First-principles data

When AlB2-type ScB₂ (No. 191) (at 10 GPa) is calculated with LDA, the density of states N(E) averaged over approximately EF ± 0.2 eV is 0.296 states/eV per atom and the average Fermi velocity is 6.151 10⁵ m/s.

When tetragonal CuGeP₂ (No. 122) is calculated with PBEsol, the ΔEf is -0.05 eV/atom.

We ran PBEsol on TiAu2In (Fm-3m) and found that its density of states N(E) averaged over approximately EF ± 0.2 eV is 0.592 states/eV per atom, its average Fermi velocity is 3.941 10⁵ m/s, its G_Hill is 24.53 GPa, its E_VRH is 69.64 GPa, its C11 is 148.1 GPa and its C12 is 142.7 GPa.

When tetragonal HfRuNiSi₂ (No. 119) is calculated with r2SCAN (remark: doubtful: it includes the strain energy of another functional's geometry), the ΔEf is -0.75 eV/atom.

We ran PBEsol on tetragonal NiRuCu₂ (No. 139) (on the lattice of NiAgCu2) and found that its net magnetization is 0.48 Bohr magnetons per atom.

We ran PBEsol on cubic Pt (No. 225) and found that its density of states N(E) averaged over approximately EF ± 0.4 eV is 1.494 states/eV per atom, its G_Hill is 66.06 GPa, its E_VRH is 184.2 GPa, its C11 is 360.3 GPa, its C12 is 254.8 GPa and its C44 is 76.83 GPa. When it is measured, the shear modulus is 64.2 GPa, the Young's modulus is 166 GPa (fcc), the C11 is 346.7 GPa (cubic, single crystal), the C12 is 250.7 GPa (fcc, 298 K) and the C44 is 76.5 GPa (single crystal, 300 K).

We ran PBEsol on ScAs (Fm-3m) (on the lattice of ScSb) and found that its density of states N(E) averaged over approximately EF ± 0.2 eV is 0.140 states/eV per atom, its intraband plasma frequency ωp (isotropic average) is 2.190 eV and its mean ρ0 × λ over crystal directions is 60.37 10⁻¹⁶ Ω m².

We ran PBE on cubic LiF (No. 225) and found that its bulk modulus K is 70 GPa. In the lab, it shows a bulk modulus of 67.1 GPa.

When trigonal BeZn₂S₂Se (No. 156) (+3% biaxial strain in the (0001) plane) is calculated with PET-OMat-S (machine-learned potential), the atomic volume is 20.2 Å³/atom.

When rhombohedral KO₃Br (No. 160) (+2.4% biaxial strain in the (0001) plane) is calculated with r2SCAN, the E_strain is 2.388 meV per atom and the average of the two in-plane principal stresses (tension taken as positive) is 1.003 GPa.

We ran MACE-MPA-0 (machine-learned potential) on hexagonal Be (No. 194) (-0.75% biaxial strain in the (10-10) plane) and found that its E_strain is 1.059 meV per atom and its average of the two in-plane principal stresses (tension taken as positive) is -2.966 GPa.

We ran PBEsol on zinc-blende InP (No. 216) (-1% biaxial strain in the (001) plane) and found that its calculated minimum direct energy gap is 0.571 eV. Experiment gives unstrained InP (F-43m) a band gap of 1.35 eV (300 K).

We ran PBEsol on trigonal AgPt (No. 164) and found that its C44 is 36.81 GPa, its Voigt-Reuss-Hill Poisson ratio ν_VRH is 0.355, its polycrystalline P-wave velocity is 4.144 km/s, its vt (polycrystal) is 1.966 km/s and its Debye temperature from elastic wave velocities is 263.3 K.

When La3ScN (Pm-3m) is calculated with LDA+SOC, the density of states N(E) averaged over approximately EF ± 0.2 eV is 1.088 states/eV per atom.

We ran LDA on tetragonal CsNaCl₂ (No. 123) (remark: doubtful: the cell and its end members may not have kept one structure) and found that its mixing energy relative to NaCl and CsCl in the Fm3̄m structure is 173.2 meV per atom.

When cubic TiSi (No. 225) is calculated with PBE, the density of states N(E) averaged over approximately EF ± 0.2 eV is 0.293 states/eV per atom and the average Fermi velocity is 3.494 10⁵ m/s.